crystal, space group, functional, reflectance trough wavelength [nm], reflectivity at the dip [%]
Mg3Ni2Ag, P4/mmm, r2SCAN, 520, 53
CaCuAu, "P-6m2, hexagonal", r2SCAN, 500, 45
CaHfRh2, "P4/mmm, tetragonal", r2SCAN, 420, 32
RhPtZnIn, F-43m, r2SCAN, 480, 36
YAgZn10, "Pmmm, orthorhombic", r2SCAN, 720, 59
PtBi4, "C2/c, monoclinic", r2SCAN+rVV10, 600, 57
CoMn5S8, F-43m, r2SCAN, 450, 29
LaAg4Zn8, "I4/mmm, tetragonal", r2SCAN, 390, 49
AsP, R-3m, r2SCAN+rVV10, 670, 45
ScPdAuZn, F-43m, r2SCAN, 540, 31
Y2MgSb4, "P-4m2, tetragonal", r2SCAN+rVV10, 700, 39
ScIrZn2, "I4/mmm, tetragonal", r2SCAN, 390, 55
Sc3AsS2, P-3m1, r2SCAN, 660, 19
LiMgPdSn-type CrFeCoAl, -, r2SCAN, 420, 44
Zr2Pt, "I4/mcm, tetragonal", r2SCAN, 430, 50
LaYTe2, "R-3m, rhombohedral", r2SCAN+rVV10, 480, 10